Simulation summary

* Si(111), with one H on each top Si atom, then modified (H replaced by Br: 7.8 per nm²), recoil ejection of SiBr from the surface, kick along the outward normal to the group SiBr as a whole, which has 3 Si-Si bonds to the surface and whose Si lies 2.23 Å below the highest atom, 1.15 nm² cell at 0 K, one trajectory after a recoil of 16.16 eV: r2SCAN molecular dynamics kinetic energy of the SiBr along the normal (at 9.69 fs) 15.30 eV, kinetic energy of the SiBr along the normal (at 19.92 fs) 13.28 eV, kinetic energy of the SiBr along the normal (at 30.5 fs) 11.18 eV, kinetic energy of the SiBr along the normal (at 41.6 fs) 9.83 eV, kinetic energy of the SiBr along the normal (at 55.24 fs) 8.79 eV, kinetic energy of the SiBr along the normal (at 67.69 fs) 7.98 eV